Q: What does SevenNet-l3i5 (machine-learned potential) give for Sr4HgCdGe2 (space group R-3m)?
A: The V/N is 30 Å³/atom.